Compound & Symmetry & Functional & Theoretical energy band gap [eV] \\
\hline
orthorhombic InVO4 & No. 63 & evGW0 & 5.83 \\